First-principles data

cubic CaMgAg₄ (No. 216), Li_Mg, on 1 of 4 sublattice sites; r2SCAN+D3(BJ); density of states within about 0.4 eV of the Fermi level: 0.432 states/eV per atom
tetragonal In₃S₄ (No. 141); HISS; density of states within about 0.4 eV of the Fermi level: 0.293 states/eV per atom
RhSn (P-3m1), Cu substituting for Rh, 1 in 18; HSE06; density of states within about 0.4 eV of the Fermi level: 0.325 states/eV per atom
VCoPtPd (I-4m2); optB88-vdW (remark: doubtful); density of states within about 0.4 eV of the Fermi level: 1.084 states/eV per atom; spin polarisation near the Fermi level: -42.24 %; largest spin moment on one atom: 1.153 μB
Pd2BiO4 (P-1); r2SCAN+SOC; density of states within about 0.4 eV of the Fermi level: 0.214 states/eV per atom
tetragonal Ru₆RhAl₇ (No. 123); r²SCAN; density of states within about 0.4 eV of the Fermi level: 0.656 states/eV per atom
tetragonal YAu₂Al₂ (No. 139), neutral Oᵢ, 25 atoms per supercell; SCAN+rVV10; density of states within about 0.4 eV of the Fermi level: 0.420 states/eV per atom
SrRuFeGe2 (I-4m2), neutral Fe vacancy, 25-atom cell; r2SCAN+rVV10; density of states within about 0.4 eV of the Fermi level: 0.490 states/eV per atom; spin polarisation near the Fermi level: -16.71 %; net spin moment of the cell: 9.361 μB; largest spin moment on one atom: 2.713 μB
cubic Y₆In₂CO (No. 225), neutral Oᵢ, 30 atoms per supercell; LDA; density of states within about 0.4 eV of the Fermi level: 0.437 states/eV per atom
VHf2S6 (P-31m); r2SCAN+rVV10 (remark: doubtful); density of states within about 0.4 eV of the Fermi level: 0.343 states/eV per atom
UFe8Al4 (C2/m, #12), neutral U antisite on the Fe site (site 2 of 2), 26-atom simulation cell; r2SCAN+SOC (remark: doubtful); density of states within about 0.4 eV of the Fermi level: 0.679 states/eV per atom; net spin moment of the cell: 22.27 μB; largest spin moment on one atom: 2.586 μB; largest orbital moment on one atom, in size: 0.853 μB
monoclinic WNi₄ (No. 12), Au_Ni, on 1 of 24 sublattice sites; r²SCAN; density of states within about 0.4 eV of the Fermi level: 0.925 states/eV per atom